Simulation summary

Q: What does LAK on r2SCAN geometries give for an O atom (bonded to 2 In and 1 Zn; to 3 In and 1 Zn without the defect; 2.58 Å from the defect) at an O vacancy (charge +2; the missing O was bonded to 2 In and 2 Zn; nearest metals Zn at 2.3 Å, In at 2.5 Å, Zn at 3.1 Å, Ga at 3.3 Å and In at 3.3 Å) in underdense amorphous InGaZnO4 of density 5.24 g/cm³ (remark: such values missed their lab check; a learned potential made the glass)?
A: The ¹⁷O NMR quadrupolar coupling parameter C_Q is 4.27 MHz.